Computed values

Compound  Case  Theory  Remark  ¹⁷⁷Hf isotropic hyperfine parameter a_iso [MHz]  ¹⁷⁷Hf anisotropic hyperfine parameter b (A∥ = a + 2b) [MHz]
baddeleyite-type hafnia  tin at the hafnium position neighboring a lithium interstitial, charge 0, spin 1/2, about C1 symmetry, nucleus: Hf with 7 O at 2.03 to 2.27 Å, 3.94 Å from the atom with the most spin  PBEsol on HSE06 geometries  this charge is never the stable one; the isotropic part lacks core polarization  10.1  0.82